With HSE06 on r2SCAN geometries, we obtain for an O atom (bonded to 1 In, 1 Ga and 2 Zn; 2.87 Å from the defect) at interstitial H (charge +1; as a hydroxyl; nearest metals In at 2.5 Å, Zn at 2.6 Å, Zn at 2.8 Å, Ga at 2.9 Å and Zn at 3.2 Å) in amorphous InGaZnO4 of low density (5.53 g/cm³) (remark: such values missed their lab check; a learned potential made the glass) an oxygen-17 quadrupolar coupling C_Q of 1.91 MHz.
Calculations on an O atom (bonded to 2 In and 1 Ga; 2.69 Å from the defect) at an O vacancy holding two H (charge 0; as two H on metals; the missing O was bonded to 3 In; nearest metals In at 1.9 Å, In at 2.2 Å, In at 2.3 Å, Zn at 2.9 Å and Zn at 3.2 Å) in amorphous In-Ga-Zn-O (In:Ga:Zn = 4:2:3) with HSE06 on r2SCAN geometries (remark: such values missed their lab check; a learned potential made the glass) yield an oxygen-17 quadrupolar coupling C_Q of 5.33 MHz.